Formula & Symmetry & Theory & Result \\
\hline
Co$_3$FeHf$_2$ & R$\bar{3}$m & r2SCAN & local magnetic moment on Hf -0.33 Bohr magnetons; local magnetic moment on Fe 2.57 Bohr magnetons; local magnetic moment on Co 1.41 Bohr magnetons \\
NaLi3ZnTeO6 & C2 & r²SCAN + spin-orbit coupling & spin-orbit-induced spin splitting in the valence band 8 meV; energy separation of the spin-split conduction bands 0.00 meV \\